Task: estimate the DFT (PBEsol) result for the (100) surface plane of Hg3STe2 (I-4m2, #119) (6.7 Å slab).
Answer: ionization energy 4.96 eV

Q: What does HSE06 hybrid DFT give for the (100) surface plane of LaAuO3 (P2_1/m, #11) (7.6 Å slab)?
A: The ionization energy is 5.18 eV.

Task: estimate the DFT (PBEsol) result for the (100) surface plane of RbCaCl3 (I4/mcm, #140) (3.7 Å slab).
Answer: ionization energy 6.66 eV

Task: estimate the WC result for a (010) film of BeZnS2 (~12 Å thick ({10-10} of the parent hexagonal lattice)).
Answer: ionization energy 6.00 eV

Task: estimate the PBEsol+D3(BJ) result for the (100) surface of GaAl2AsSb2 (I-4m2) (8.5 Å film).
Answer: ionization energy 4.81 eV

Q: What does DFT-LDA give for the (100) surface plane of MgZn2SSe2 (I-4m2, #119) (7.9 Å slab)?
A: The ionization energy is 6.16 eV.

Q: What does mTASK give for the (100) surface plane of MgAg2TiSe4 (I-4, #82) (14.8 Å slab)?
A: The ionization energy is 6.24 eV.

Q: What does r2SCAN meta-GGA give for the (11-20) surface plane of LaSF (P-6m2, #187) (12.3 Å slab)?
A: The ionization energy is 5.31 eV.

Task: estimate the HSE06 hybrid DFT result for the (11-20) surface plane of CaHgBr2 (R-3m, #166) (10.4 Å slab) (remark: doubtful: the result may owe much to the strain of another method's geometry).
Answer: ionization energy 5.22 eV

Q: What does r2SCAN meta-GGA give for the (11-20) surface plane of YAgSe2 (P-3m1, #164) (12.1 Å slab)?
A: The ionization energy is 5.45 eV.

Task: estimate the SG4 result for the (101) surface plane of Rb2NiBr4Cl2 (I4/mmm, #139) (17.3 Å slab).
Answer: ionization energy 5.67 eV

Task: estimate the r2SCAN meta-GGA result for the (100) surface plane of In4GaP4As (Imm2, #44) (4.1 Å slab).
Answer: ionization energy 5.38 eV

Task: estimate the DFT-LDA result for the (010) surface plane of CuCd2GaS4 (Cm, #8) (3.9 Å slab).
Answer: ionization energy 5.54 eV

Q: What does HSE06 hybrid DFT give for the (100) surface plane of MgZn2Se2Te (Imm2, #44) (6.2 Å slab)?
A: The ionization energy is 6.21 eV.

Task: estimate the HSE12 result for a (010) film of MgSiPAs (t_film ≈ 8 Å, surface ∥ parent {110}_tet, Bi replacing the outermost As).
Answer: ionization energy 5.38 eV

Task: estimate the HISS result for a (110) film of RbScO2 (about 10 Å thick (on the ordered crystal's own axes)).
Answer: ionization energy 5.72 eV

Q: What does PBEsol+D3 give for the (100) surface plane of CaAuBiSe3 (P2_1/m, #11) (15.1 Å slab)?
A: The ionization energy is 4.78 eV.

Q: What does r2SCAN meta-GGA give for the (001) surface of SnO2 (Fd-3m) (8.9 Å film)?
A: The ionization energy is 6.53 eV.
As measured, SnO2 (P42/mnm) has an ionisation energy of 7.9 eV.

Task: estimate the DFT (PBEsol) result for the (100) surface of Mg2CdZn2Se5 (I-4m2) (6.2 Å film).
Answer: ionization energy 5.59 eV

Task: estimate the DFT (PBEsol) result for the (110) surface of In2TeS (Pmn21) (12.5 Å film).
Answer: ionization energy 5.10 eV

Q: What does GAM give for the (11-20) surface plane of SrCa2Te3 (P-3m1, #164) (13.6 Å slab)?
A: The ionization energy is 4.20 eV.

Q: What does r2SCAN meta-GGA give for the (11-20) surface plane of SrMg2P2 (P-3m1, #164) (12.8 Å slab)?
A: The ionization energy is 4.45 eV.

Task: estimate the DFT (PBEsol) result for the (110) surface plane of Pb3Sn2S3Se2 (I4mm, #107) (11.8 Å slab).
Answer: ionization energy 4.23 eV

Q: What does DFT (PBEsol) give for the (11-20) surface of Ga2Al2NP3 (R3m) (9.2 Å film)?
A: The ionization energy is 5.37 eV.

Q: What does HSE06 hybrid DFT give for the (11-20) surface plane of KZnSb (P-6m2, #187) (6.7 Å slab)?
A: The ionization energy is 4.09 eV.

Q: What does r2SCAN+D3(BJ) give for a sheet of TeSe2 (R-3m) (5 layers)?
A: The ionization energy is 5.60 eV.

Task: estimate the r2SCAN meta-GGA result for the (001) surface of KBH4 (P42/nmc) (6.5 Å film).
Answer: ionization energy 6.94 eV

Task: estimate the DFT (PBEsol) result for the (001) surface of Cs4RuO4 (I4/m) (11.8 Å film) (remark: not the ground state).
Answer: ionization energy 1.96 eV

Q: What does HISS give for the (010) surface plane of TlFeBr3 (Pnma, #62) (5.7 Å slab)?
A: The ionization energy is 6.89 eV.

Task: estimate the rVV10 result for a sheet of ZrF4 (Ccce, #68) (number of layers: 1).
Answer: ionization energy 10.00 eV

Task: estimate the r2SCAN meta-GGA result for the (11-20) surface of Hf2ZrSiC4 (P3m1) (7.0 Å film).
Answer: ionization energy 3.72 eV

Q: What does DFT-LDA give for the (001) surface plane of ordered PbSe0.8Te0.2 (I4/mmm, #139) (15.4 Å slab)?
A: The ionization energy is 4.71 eV.